cubic MgAg(110)/cubic CdF2(110) interface, lattice match 2; r²SCAN+rVV10 (remark: this method failed a lab check: work of separation); ideal work of separation: 1.77 J/m2
trigonal SnS2(0001)/rhombohedral KErTe2(10-14) interface; r²SCAN+rVV10; ideal work of separation: 0.272 J/m2; shortest distance across the interface: 3.35 Å; interfacial dipole: 0.458 eV
P63mc MgTe(10-10) on P21/c Ba2TiO4(001); r²SCAN+rVV10; ideal work of separation: 1.14 J/m2; shortest distance across the interface: 1.95 Å; interfacial dipole: 3.31 eV
cubic BaO(100)/perovskite CaSnO3(010) interface; r²SCAN+rVV10; ideal work of separation: 2.79 J/m2; shortest distance across the interface: 2.12 Å; interfacial dipole: -2.76 eV